Calculated properties

Crystal, System, Theory, Remark, Coating-induced spin moment change of the ferromagnetic slab [μB per molecule]
adsorbate-free Co(0001) surface, "ordered monolayer of the sulfonic acid C12H26O3S (R-SO3H → RSO3* + ½ H2, R = dodecyl), 1-molecule cell, 4.76 molecules/nm²", BEEF-vdW on rev-vdW-DF2 geometries, not checked against measurements; uncertain by about 0.2 μB, 0.0